La–Ir pair (neutral atoms, isolated), lowest state identified, negative values mean the iridium end is negative / scalar-relativistic r2SCAN / μ at 1.5 Å separation: -5.74 D / μ at 1.6 Å separation: -5.77 D / μ at 1.8 Å separation: -5.92 D / μ at 2 Å separation: -6.29 D
melt-quenched amorphous InGaZnO<sub>4</sub> (quench rate 270 K/ps), O atom (bonded to 1 In, 1 Ga and 1 Zn at 1.84 to 2.03 Å), undefected host, quenched structure no. 8 / LAK on r2SCAN geometries (remark: such values missed their lab check; a learned potential made the glass) / ¹⁷O quadrupolar coupling constant C_Q: 4.53 MHz
amorphous SiO<sub>2</sub> (4.1 OH/nm²), etch step (*O)Si(OH)3 + H2O(g) → *OH + Si(OH)4(g) (H2O breaking the last Si-O back bond, with a neighbouring group of the surface as the proton's relay; once the site has reacted with 1 H2O), 1.45 nm² cell, Si site starting with 1.61, 1.62, 1.63 and 1.64 Å bonds to O / transition-state theory on RPBE//r2SCAN+rVV10 (remark: r2SCAN+rVV10 missed its lab check on barriers; one patch of a glass that a learned potential made; one site of one small amorphous model; the products lie above the transition state; the surface is metastable, as it has a lower form) / lg(r/s⁻¹) per free surface site at 25 °C, starting from the gas at a pressure of 1 Torr: -16.3 / lg(r/s⁻¹) per free surface site at 250 °C, starting from the gas at a pressure of 1 Torr: -8.9 / lg(r/s⁻¹) per free surface site at 600 °C, starting from the gas at a pressure of 1 Torr: -4.8 / log10 of the rate constant (s⁻¹) from the adsorbed state at 25 °C: -8.0
reaction 1/2 [CoCl2]2(g) + 8 SiH2Cl2(g) → CoSi2(s) + 6 SiHCl3(g) + 5 H2(g) / optB88-vdW//rev-vdW-DF2 (remark: this method missed its lab check, putting depositions too far uphill) / ΔE<sub>el</sub> for the reaction: -3.82 eV / Gibbs reaction energy at 200 °C, all gases at 1 bar each: -4.64 eV / Gibbs reaction energy at 300 °C, all gases at 1 bar each: -4.77 eV / Gibbs reaction energy at 400 °C, all gases at 1 bar each: -4.91 eV
InP:Te (F-43m, [Te] = 1.2×10²¹ cm⁻³, 6.25% of the P sublattice), periodic doping with neutral atoms, cell held at the pristine r2SCAN+rVV10 size and shape / DFT (r2SCAN) (remark: not checked against measurements; rough, as the carriers share unlike valleys) / average linear lattice strain if the cell were allowed to relax: 0.944 % / lattice strain Δa/a<sub>0</sub> normalised by the number of dopant atoms per unit volume: 7.70 Å3 / computed bandgap variation arising from impurity-induced lattice strain alone: -0.165 eV
bare ruthenium(0001), reaction RuO4 → RuO3* + O*, surface cell area 1.01 nm² / RPBE//r2SCAN+rVV10 (remark: r2SCAN+rVV10 missed its lab check on barriers; a higher saddle may lie on the way; other bonds change too; the path was followed in a higher electronic state) / saddle-point energy relative to the isolated reactants: -2.78 eV / largest local barrier along the path, from an on-path minimum: -0.01 eV
C (#227), substitutional Sb dopant, defect charge +1, carrier-phonon scattering not included / r2SCAN + T-matrix and Boltzmann transport (remark: this method missed its lab check on dopants that give free carriers; rough, as it's largely extrapolated to long waves) / lattice thermal conductivity at room temperature for a defect concentration of 1 × 10²¹ cm⁻³: 111 W/(m·K)
NH<sub>2</sub>/NH-terminated β-Si<sub>3</sub>N<sub>4</sub>(0001) (6.0 NH<sub>2</sub>/nm², 6.0 NH/nm²), etch step (*N)2(*NH)Si(OH) + HF(g) + H2O(g) → (*N)2(*NH)SiF + H2O(g) + H2O(g) (HF replacing OH, with H2O as the proton's relay), cell area 1.50 nm² / r2SCAN+rVV10 / equilibrium length of the product's new Si-F bond: 1.61 Å
gas-phase dissociative ionization e⁻ + SiHMe3 → SiMe3 + H⁺ + 2 e⁻ / B2GP-PLYP-D3(BJ)//ωB97X-D3(BJ) (remark: not checked against measurements) / thermodynamic threshold energy at 0 K: 17.49 eV
Co–Cs pair (neutral atoms, isolated), lowest electronic state found, relative to the separated-atom limit / scalar-relativistic ωB97M-V (remark: not checked against measurements) / pair interaction energy at an interatomic distance of 0.7 Å: 689.2 eV / pair interaction energy at an interatomic distance of 0.8 Å: 417.4 eV / pair interaction energy at an interatomic distance of 0.9 Å: 251.6 eV / pair interaction energy at an interatomic distance of 1 Å: 153.1 eV / pair interaction energy at an interatomic distance of 1.1 Å: 95.04 eV / pair interaction energy at an interatomic distance of 1.2 Å: 59.91 eV
free-standing α-PbO<sub>2</sub>-type (Pbcn) SnO<sub>2</sub>(100) slab with 10 cation layers, indices defined for lattice constants 4.7, 5.7, 5.2 Å, nothing adsorbed / r2SCAN+rVV10 (remark: not checked against measurements) / cation sublattice layer spacing L1–L2 (L1 at the surface, both faces averaged): 2.342 Å / cation sublattice layer spacing L2–L3 (L1 at the surface, both faces averaged): 2.360 Å / cation sublattice layer spacing L3–L4 (L1 at the surface, both faces averaged): 2.367 Å / cation sublattice layer spacing L4–L5 (L1 at the surface, both faces averaged): 2.367 Å / cation sublattice layer spacing L5–L6 (L1 at the surface, both faces averaged): 2.368 Å
amorphous In-Ga-Zn oxide (In:Ga:Zn = 2:3:1), In atom (neighbours O at 2.12, 2.15, 2.17, 2.21 and 2.38 Å; H at 2.08 Å; nearest metal Ga at 2.92 Å; 2.08 Å from the defect) at an O vacancy holding one H (charge 0; as H on metal; the missing O was bonded to 2 In, 1 Ga and 1 Zn; nearest metals In at 1.9 Å, In at 2.0 Å, In at 2.6 Å, In at 2.8 Å and Ga at 3.4 Å) / LAK on r2SCAN geometries (remark: not checked against measurements; a learned potential made the glass; the isotropic part lacks core polarization; this form is never the stable one in HSE06) / isotropic hyperfine interaction with the indium-115 nucleus: 27.5 MHz / smallest-magnitude eigenvalue of the In-115 hyperfine matrix: 26.7 MHz / principal value of A(¹¹⁵In) with the second-largest magnitude: 26.9 MHz / principal hyperfine parameter A<sub>ii</sub> of ¹¹⁵In (largest in magnitude): 28.9 MHz